{"compound": "α-cristobalite SiO2(101) with 4.9 single silanols per nm²", "system": "band of the Hf-O stretch of OH bonded to Hf (mixed with the bend of OH bonded to Hf and Si; the 2nd highest in wavenumber of 3 such; one mode per cell) at the reacting site after the step O-Hf(C5H5)(OH)2* + H2O → O-Hf(OH)3* + CpH (earlier: HfCp(NMe2)3 binds at O-H and loses NMe2 as HNMe2, then H2O replaces the grafted group's NMe2 with OH, releasing HNMe2 (twice)), 1.6 nm² cell", "method": "rev-vdW-DF2", "remark": "such values missed their lab check in r2SCAN+rVV10; the product may have lower forms; less sure, as it couples to atoms that were held", "harmonic vibrational frequency [cm⁻¹]": 607}